First-principles data

We ran PBEsol on Hf$_5$ZrSn$_2$Ge (Amm2, orthorhombic) (-1.2% uniaxial strain along [010]) and found that its mean atomic volume is 20.7 Å³/atom. We ran HSE03 on Au$_7$Co (Fm$\bar{3}$m, cubic) (remark: not the ground state) and found that its mean atomic volume is 17.2 Å³/atom.